Simulation summary

ReNbSi4(100) in C2/m, 11.9 Å film by PBE → work function 5.1 eV
ordered Sn0.25Ge0.25Si0.5O2 in P1 by HSE06 (remark: doubtful: it includes the strain energy of another functional's geometry) → energy of mixing from GeSiO4 and SnSiO4 in the C2 structure -6.768 meV/atom
Ga4InAlP4As2(010) in Cm, 5.9 Å film by HSE06@PBE → ionization energy 5.6 eV
Nb2VTaO10 in Pm by TPSS (remark: doubtful: it includes the strain energy of another functional's geometry) → energy of mixing from TaNbO5 and VNbO5 in the Pmc21 structure 3.292 meV/atom
Ba2P(10-11) in R-3m, 15.6 Å film by PBEsol → density of states within about 0.2 eV of the Fermi level 0.591 states/eV per atom
Nb2Zr in P-6m2 by r2SCAN → lattice constant a 4.937 Å, lattice constant c 2.784 Å, density 7.827 g/cm³, mean distance to the nearest neighbour 2.784 Å, mean distance from Nb to its 11 nearest neighbours 3.058 Å
wurtzite InAs in P63mc, (10-10) surface, 14.9 Å film by SevenNet-l3i5 (machine-learned potential) → surface energy 0.4 J/m2; vs expt.: InAs (F-43m): surface energy 0.43 J/m² (single crystal, (110) face, indentation)
ordered CsI0.5Br0.5 in P4/mmm, substitutional Te on the Br site (TeBr), 1 in 8 by PBEsol → lattice constant a 5.286 Å, lattice constant c 7.475 Å, mean distance from the doped site to its 6 nearest neighbours 3.864 Å, change in volume per atom 1.008 %
GeP (germanium phosphide), substitutional Te on the P site (TeP) (site 1 of 3) in a sheet, 1 in 18 by PBE (remark: doubtful) → work function 4.2 eV
CoFe2Mn2(100) in C2/m, 11.5 Å film by PBEsol → surface energy 3.3 J/m2
CrOCl (chromium(III) oxychloride) in Pmmn by HSE06 → theoretical widest gap near the Fermi level 3.280 eV, theoretical gap between filled and empty levels 3.280 eV, largest spin moment on one atom 2.909 μB; vs expt.: band gap 2.8 eV (bulk)
ordered Sn0.5Ge0.5O2 in Cmmm, substitutional N on the O site (NO) (next to 1 Ge and 2 Sn), 1 in 16 by HSE06@PBE → theoretical widest gap near the Fermi level 2.394 eV, theoretical gap between filled and empty levels 2.394 eV, net spin moment of the cell 1 μB, largest spin moment on one atom 0.293 μB
PtBaSi3(100) in I4mm, 6.6 Å film by AM05 (remark: doubtful: it includes the strain energy of another functional's geometry) → surface energy 1.0 J/m2
ordered CdSe0.8Te0.2(100) in I-4m2, 4.5 Å film by TPSS → electron affinity 3.7 eV
ordered In0.5Ga0.5N(11-20) in P3m1, 6.7 Å film by HSE06@PBE → ionization energy 6.2 eV
Cu3KS2(100) in C2/m, 19.8 Å film by PBEsol → electron affinity 3.1 eV